compound; space group; method; result
Sc-Au compound ScAu; P21/m, no. 11; DFT (r2SCAN); shortest Sc–Au distance 2.83 angstrom
PtRh2Te6; P-31m; r²SCAN+rVV10; "shortest Rh–Te distance 2.65 angstrom; shortest Pt–Te distance 2.69 angstrom"
Ti-V-Rh compound Ti6VRh5; Immm, no. 71; DFT (r2SCAN); "shortest Ti–V distance 2.62 angstrom; shortest Ti–Rh distance 2.65 angstrom"
cesium protactinium neptunium oxide (Cs2Pa3NpO12); R-3m, no. 166; DFT (r2SCAN); "shortest Np–O distance 2.01 angstrom; shortest Pa–O distance 2.14 angstrom; shortest Cs–O distance 3.40 angstrom"